{"formula": "tetragonal FeF₃ (iron(III) fluoride)", "sg": "No. 136", "xc": "a test of r²SCAN+U's magnetic order (no splitting calculated)", "average altermagnetic splitting ⟨ΔE⟩ from HSE06 [eV]": 0.000}